r2SCAN predicts that hexagonal LaNi4Cu (space group P-6m2) has an occupation n_5d per La atom of 2.5, a DOS-weighted average of E − EF over occupied La 5d states of -2.98 eV, an occupation n_4f per La atom of 0.3, a DOS-weighted average of E − EF over occupied La 4f states of -1.95 eV, an occupation n_3d per Ni atom of 8.9 and a DOS-weighted average of E − EF over occupied Ni 3d states of -1.81 eV.
r2SCAN predicts that trigonal KTaMoO6 (space group P3) has an occupation n_3p per K atom of 6.0, a DOS-weighted average of E − E_VBM over occupied K 3p states of -10.25 eV, an occupation n_5d per Ta atom of 2.3, a DOS-weighted average of E − E_VBM over occupied Ta 5d states of -2.95 eV, an occupation n_4d per Mo atom of 3.3 and a DOS-weighted average of E − E_VBM over occupied Mo 4d states of -3.90 eV.
r2SCAN gives monoclinic calcium metasilicate (CaSiO3) (space group P21/m) an occupation n_3p per Si atom of 0.9, a DOS-weighted average of E − E_VBM over occupied Si 3p states of -4.16 eV, an occupation n_2p per O atom of 5.2 and a DOS-weighted average of E − E_VBM over occupied O 2p states of -2.39 eV.
r2SCAN predicts that monoclinic Y2RhZn2 (space group C2/c) has an occupation n_4d per Y atom of 2.3, a DOS-weighted average of E − EF over occupied Y 4d states of -1.94 eV, an occupation n_4d per Rh atom of 8.5, a DOS-weighted average of E − EF over occupied Rh 4d states of -2.48 eV, an occupation n_3d per Zn atom of 9.9 and a DOS-weighted average of E − EF over occupied Zn 3d states of -7.37 eV.
r2SCAN predicts that VFe2B4 (space group Immm) has an occupation n_3d per V atom of 3.9, a DOS-weighted average of E − EF over occupied V 3d states of -3.24 eV, an occupation n_3d per Fe atom of 6.7, a DOS-weighted average of E − EF over occupied Fe 3d states of -3.13 eV, an occupation n_2p per B atom of 2.7 and a DOS-weighted average of E − EF over occupied B 2p states of -5.88 eV.
r2SCAN predicts that rhombohedral Pt3CuAs8 (space group R-3) has an occupation n_4p per As atom of 3.4 and a DOS-weighted average of E − EF over occupied As 4p states of -3.90 eV.
r2SCAN gives tetragonal Ti2Mn2Ir2AlSi (space group P-4m2) an occupation n_3d per Ti atom of 2.9, a DOS-weighted average of E − EF over occupied Ti 3d states of -2.85 eV, an occupation n_3d per Mn atom of 6.1, a DOS-weighted average of E − EF over occupied Mn 3d states of -1.66 eV, an occupation n_5d per Ir atom of 8.0 and a DOS-weighted average of E − EF over occupied Ir 5d states of -4.06 eV.
r2SCAN gives TiTa2NbB4 (space group Pmm2) an occupation n_3d per Ti atom of 2.9, a DOS-weighted average of E − EF over occupied Ti 3d states of -2.00 eV, an occupation n_5d per Ta atom of 3.9, a DOS-weighted average of E − EF over occupied Ta 5d states of -2.86 eV, an occupation n_4d per Nb atom of 4.1 and a DOS-weighted average of E − EF over occupied Nb 4d states of -2.94 eV.
r²SCAN+rVV10 gives alpha-Hf(HPO4)2·H2O an occupation n_5d per Hf atom of 1.7, a DOS-weighted average of E − E_VBM over occupied Hf 5d states of -3.76 eV, an occupation n_1s per H atom of 0.4, a DOS-weighted average of E − E_VBM over occupied H 1s states of -6.56 eV, an occupation n_3p per P atom of 1.1 and a DOS-weighted average of E − E_VBM over occupied P 3p states of -5.01 eV.
r2SCAN gives tetragonal La2Rh4Bi3Sb (space group P-4m2) an occupation n_6s per Bi atom of 1.6, a DOS-weighted average of E − EF over occupied Bi 6s states of -11.63 eV, an occupation n_6p per Bi atom of 3.2, a DOS-weighted average of E − EF over occupied Bi 6p states of -3.58 eV, an occupation n_5s per Sb atom of 1.5 and a DOS-weighted average of E − EF over occupied Sb 5s states of -10.01 eV.
r²SCAN+rVV10 gives monoclinic CdIn2Cl2F2 (space group C2/m) an occupation n_3p per Cl atom of 5.6, a DOS-weighted average of E − E_VBM over occupied Cl 3p states of -2.88 eV, an occupation n_2p per F atom of 5.6 and a DOS-weighted average of E − E_VBM over occupied F 2p states of -4.77 eV.
r²SCAN+U+rVV10 predicts that rhombohedral Cs3HgMn2Br9 (space group R3m) has an occupation n_4p per Br atom of 5.6 and a DOS-weighted average of E − E_VBM over occupied Br 4p states of -1.83 eV.